DFT results

At the r2SCAN level, BaCa2Au2 (I4/mmm) shows a calculated band gap in the presence of spin-orbit coupling of 0.00 eV.
According to r2SCAN, MgPdAu2 (I-4m2) has a calculated band gap in the presence of spin-orbit coupling of 0.00 eV.
At the r2SCAN level, Y4PtZn2Al (R-3m) shows a calculated band gap in the presence of spin-orbit coupling of 0.00 eV.
According to r2SCAN, La10Ga3Te3 (P-62m) has a calculated band gap in the presence of spin-orbit coupling of 0.00 eV.
According to r2SCAN, TaWNi6 (Pmm2) has a calculated band gap in the presence of spin-orbit coupling of 0.00 eV.
At the r2SCAN level, Th2Ni7 (R-3m) shows a calculated band gap in the presence of spin-orbit coupling of 0.00 eV.
According to r2SCAN, Ba4RhSn (C2/c) has a calculated band gap in the presence of spin-orbit coupling of 0.00 eV.
At the r2SCAN+rVV10 level, Sr3Bi4 (Cmcm) shows a calculated band gap in the presence of spin-orbit coupling of 0.00 eV.
According to HSE06, BiInS2 (R-3m) has a calculated band gap in the presence of spin-orbit coupling of 0.27 eV.
At the r2SCAN+rVV10 level, La2SnBi6 (C2/m) shows a calculated band gap in the presence of spin-orbit coupling of 0.00 eV.
At the r2SCAN level, Li2MnPuSe4 (P2/m) shows a calculated band gap in the presence of spin-orbit coupling of 0.00 eV.
According to r2SCAN, ScAgAuZn (F-43m) has a calculated band gap in the presence of spin-orbit coupling of 0.00 eV.
At the HSE06 level, BaAu4Bi2 (I4/mmm) shows a calculated band gap in the presence of spin-orbit coupling of 0.00 eV.
At the r2SCAN level, Au8In2Ge (Immm) shows a calculated band gap in the presence of spin-orbit coupling of 0.00 eV.
According to r2SCAN, ZrPtGa5 (P4/mmm) has a calculated band gap in the presence of spin-orbit coupling of 0.00 eV.
At the r2SCAN level, IrPdGa2 (P4/mmm) shows a calculated band gap in the presence of spin-orbit coupling of 0.00 eV.